DD-RSH-CAM with spin-orbit coupling gives Zn<sub>3</sub>Ga<sub>7</sub>Ge<sub>3</sub>N<sub>13</sub> [#173] a theoretical band gap of 3.11 eV.

HSE06 hybrid DFT predicts that K<sub>2</sub>Si<sub>7</sub>As<sub>6</sub> [#12] has a theoretical band gap of 1.29 eV.

r2SCAN meta-GGA gives Zn<sub>4</sub>Po<sub>3</sub>Se [#121] a theoretical band gap of 0.44 eV.

r²SCANh predicts that Li<sub>3</sub>SiS [#166] has a theoretical band gap of 1.48 eV.

r²SCANh predicts that Bi<sub>2</sub>Ti<sub>5</sub>Sn<sub>17</sub>O<sub>48</sub> [#5] has a theoretical band gap of 1.89 eV.

HSE06 hybrid DFT predicts that Mg2Au3SbO6 [C2/m] has a theoretical band gap of 1.54 eV.

HSE06+D3 gives SrSnS<sub>2</sub> [#11] a theoretical band gap of 1.84 eV.

HSE06 hybrid DFT predicts that Ba<sub>2</sub>LaBO<sub>5</sub> [#140] has a theoretical band gap of 4.45 eV.

HSE06 hybrid DFT gives indium orthovanadate-III a theoretical band gap of 4.83 eV.

r2SCAN meta-GGA gives Ce2Y15Ta5Tc2O42 [P1] a theoretical band gap of 0.00 eV.

an optimally tuned hybrid predicts that In3DyO6 [I2_12_12_1] (remark: 4f levels left out) has a theoretical band gap of 3.73 eV.

HSE06 hybrid DFT predicts that CaCd<sub>3</sub>S<sub>4</sub> [#31] has a theoretical band gap of 2.82 eV.

HSE06 hybrid DFT gives CuBSe<sub>2</sub> [#115] a theoretical band gap of 1.30 eV.

HSE06 hybrid DFT predicts that Gd<sub>2</sub>Lu<sub>2</sub>ScH<sub>5</sub>O<sub>5</sub> [#119] has a theoretical band gap of 4.29 eV.

HSE06 hybrid DFT predicts that YB<sub>3</sub>C<sub>3</sub> [#223] has a theoretical band gap of 1.02 eV.

HSE06 hybrid DFT gives Ag3VS4 [P-43n] a theoretical band gap of 0.45 eV.

HSE06 hybrid DFT predicts that TlSbO3 [R-3] has a theoretical band gap of 3.22 eV.

HSE06 hybrid DFT predicts that tungsten(IV) sulfide [#190] has a theoretical band gap of 1.79 eV. Experimentally, WS2 (phase not stated) has a band gap of 1.4 eV (n-type, approximate value).

HSE06 with spin-orbit coupling gives CaAg2SiS4 [I222] a theoretical band gap of 1.43 eV.

HSE06 hybrid DFT gives In<sub>8</sub>Ga<sub>6</sub>MoSiF<sub>32</sub> [#12] a theoretical band gap of 2.12 eV.

HSE06 hybrid DFT gives SrCaBN<sub>2</sub>F [#160] a theoretical band gap of 3.63 eV.

G₀W₀@HSE06 with spin-orbit coupling predicts that ZnGeO3 [C2/c] (start: HSE06) has a theoretical band gap of 5.16 eV.

HSE06 hybrid DFT gives Pr<sub>3</sub>VO<sub>7</sub> [#173] (remark: 4f levels left out) a theoretical band gap of 4.12 eV.

HSE06 with spin-orbit coupling gives sodium trichloromercurate [#62] a theoretical band gap of 3.88 eV.